Simulation summary

Pb3S2Se (110) surface (space group I4/mmm, #139), 12.2 Å film by LDA (remark: doubtful: it includes the strain energy of another functional's geometry) => surface energy 0.24 J/m2
alpha-MoSi2 (space group I4/mmm), (001) surface, 3.9 Å film by rVV10 (remark: doubtful: it includes the strain energy of another functional's geometry) => surface energy 2.32 J/m2
Si3C2Ge (space group Imm2), (100) surface, 6.4 Å film by PET-OMAD-S (machine-learned potential) => surface energy 1.67 J/m2
ordered W0.5Mo0.5Si2 (100) surface (space group Cmmm, #65), 11.2 Å film by PBEsol (remark: doubtful: it includes the strain energy of another functional's geometry) => surface energy 2.50 J/m2